The ligand transfer F* + HCl → Cl* + HF, which hands Cl to a top Hf atom (originally bonded to 5 F and 3 O) on HfO2(-111) (monoclinic, fluorinated surface, 18.3 F/nm²) (1.31 nm^2 surface supercell) was studied in ωB97M-V//r2SCAN+rVV10 (remark: r2SCAN+rVV10 missed its lab check on barriers; no saddle was found; the ligand ends on another atom; the starting site has a lower form; the surface is metastable, as it has a lower form), where its activation barrier (from the adsorbed state) equals 0.77 eV.
the elementary reaction SiH4* → SiH3* + H* on the Si-terminated (111) surface of C54-phase TiSi2 at a preadsorbed Ti coverage of 17.6 nm⁻² (cell cross-section 1.36 nm^2) was studied in r2SCAN+rVV10//rev-vdW-DF2 (remark: not checked against measurements; may include the slab's own magnetism; an adsorbed state may be short-lived; it may split as it lands; the program warned about an electronic state), where its reaction energy (each species adsorbed separately) equals -2.68 eV.
Within transition-state theory on optB88-vdW//r2SCAN+rVV10, MoCl5 adsorbed on a full inhibitor layer of acetylacetone (enol) (bound by Hacac + OH* → C5H7O2* + H2O; 3.6 per nm²) on OH-terminated amorphous Al2O3 (7.2 OH nm⁻²) (lateral cell area 1.11 nm², under 10 Pa of gas) (remark: not checked against measurements; one patch of a glass that a learned potential made; the adsorbed precursor is ionized, so this holds only at about one per cell; the slab has a lower form; with estimated vibrations) is found to have a log10 of the equilibrium fractional coverage by the intact molecule, ignoring reactions (400 °C) of -5.6.
Within PBEsol + Landauer transport, fcc-Ir GB Σ17(530) (symmetric tilt about [001]) (remark: the same calculation in r2SCAN missed its lab check) is found to have a specific resistance of 0.516 fΩ m², a mean electron reflection probability of 51.5 % and a Landauer conductance per area of 0.9986 ×10¹⁵ S/m².
Within B3LYP-D4/C-PCM, the first transition state (TS1) along the pathway by which H3PO4 breaks the Si–N bond of Si(CH3)(OH)2-NHSiH3 (a cluster representing SiCN) in water (3 further explicit waters, etchant at 1 mol/L, associative path; at this point: Si-O forms) is found to have a Si-N distance (bond to the leaving group) of 1.908 Å, a magnitude of the imaginary frequency of 52 cm-1, a Si-O distance (forming bond) of 2.476 Å and an angle between the forming bond and the bond to the leaving group of 177 degrees.
the gas-phase dissociation AlMe2(CH2tBu)⁻ → AlMe2⁻ + CH2tBu was studied in ωB97M-V//ωB97X-D3(BJ) (remark: not checked against measurements; the ion is at best metastable), where its dissociation energy at 0 K equals 2.44 eV.
Within ωB97M-V//ωB97X-D3(BJ), gaseous Ti(C5Me5) (name: (pentamethylcyclopentadienyl)titanium) (remark: a ground state's spin is unsure) is found to have a Ti 4s share of the extra electron's orbital in the relaxed anion of 75 %, a share of the extra electron's orbital in the relaxed anion that lies outside the free atoms' occupied shells of 17 % and a root-mean-square radius of the extra electron's orbital in the relaxed anion of 3.0 Å.
Within ωB97M-V without VV10//ωB97X-D3(BJ), gaseous Al(SiH3)Cl2 (name: dichloro(silyl)aluminium) (remark: not checked against measurements) is found to have a mean static electronic polarizability of 12.7 Å³.
Within ωB97M-V/SMD//B3LYP-D4, the second intermediate in the aqueous cleavage of the Si-H bond of SiH2(SiH3)-H (a cluster model of silicon) by OH⁻ (3 further explicit waters, etchant at 1 mol/L, associative path; at this point: with the bond broken and a new group on the center) is found to have an intrinsic atomic orbital charge on the central Si of 0.85 e, an intrinsic atomic orbital charge on the leaving H of -0.51 e and a Si-O Wiberg bond order (new bond) of 0.78.
Al substituting for Cu at the coincidence interface of Al-terminated θ-CuAl2(001) with two sheets of graphene (one antisite atom per 1.08 nm², matched at 3:20 surface cells, rotated by 15°, graphene strained by 3.5% and -0.4%) was studied in r2SCAN+rVV10 (remark: not checked against measurements; an idealized interface, with no sites tried inside the graphene), where its segregation energy from a substitutional site in bulk CuAl2 (negative if bound) (most stable site) equals -0.07 eV.
Within LAK on r2SCAN geometries, a Zn atom (neighbours O at 1.89, 1.96 and 1.99 Å; H at 1.76 Å; nearest metal Zn at 2.86 Å; 1.76 Å from the defect) at an O vacancy holding one H (charge +1; as H on metal; the missing O was bonded to 1 In and 2 Zn; nearest metals Zn at 1.9 Å, In at 2.0 Å, Zn at 2.0 Å, In at 3.2 Å and Zn at 3.3 Å) in amorphous In-Zn mixed oxide with a molar In-to-Zn ratio of 1:2 (remark: such values missed their lab check; a learned potential made the glass) is found to have a quadrupole coupling C_Q of ⁶⁷Zn of 17.7 MHz and a field-gradient asymmetry η of 0.41.
Within B2GP-PLYP-D3(BJ)//ωB97X-D3(BJ), the gas-phase dissociation InMe(OMe)2 → In(OMe)2 + CH3 (remark: not checked against measurements) is found to have a bond dissociation energy at 0 K of 2.54 eV.